Calculated properties

formula; space group; case; functional; remark; substitution energy [eV]
Ge3Si7C2; P3m1; In substituting for Ge (next to 1 Ge and 3 Si), 1 in 12; PET-OMAD-S (machine-learned potential); -; 1.45
strontium orthostannate; Cmce, no. 64; silver substitutional on strontium, 1 in 8; vdW-DF; doubtful: it includes the strain energy of another functional's geometry; 6.95
PtSe2; -; Al substituting for Pt in a sheet, 1 in 12; r²SCAN; -; -0.48
Ba2ZrSnO6; Fm-3m, no. 225; lead substitutional on tin, 1 in 4; GGA-PBEsol; doubtful: it includes the strain energy of another functional's geometry; 2.50
WRh3; P63/mmc, no. 194; indium substitutional on rhodium, 1 in 18; r2SCAN+SOC; doubtful: it includes the strain energy of another functional's geometry; 1.09
nickel diphosphide; Pnnm, no. 58; platinum substitutional on nickel, 1 in 8; PET-OMat-S (machine-learned potential); -; -0.56
Ti2Rh; I4/mmm; W substituting for Rh, 1 in 9; HSE; -; 2.99
YCoC; P42/mmc, no. 131; oxygen substitutional on carbon, 1 in 8; r²SCAN; -; -4.04
laitakarite (Bi4Se3); -; germanium substitutional on bismuth (6-fold site), 1 in 16; r2SCAN+D3(BJ); -; 0.51
sodium triniobate; Ibam, no. 72; tungsten substitutional on niobium (8-fold site), 1 in 6; r²SCAN; doubtful; 2.84
LiC2HO2; P-1, no. 2; nitrogen substitutional on oxygen (site 2 of 2), 1 in 16; SevenNet-l3i5 (machine-learned potential); -; 4.34
ordered Ge0.2Si0.8O2; Cm, no. 8; nitrogen substitutional on oxygen (site 3 of 7), 1 in 20; HSE; -; 5.38